{"compound": "monoclinic Rb₃K₂TeO₆", "space_group": "C2/m, #12", "method": "r2SCAN", "volume [Å³/atom]": 19}
{"compound": "orthorhombic SrPd₄Si", "space_group": "Pmma, #51", "method": "r2SCAN", "volume [Å³/atom]": 18}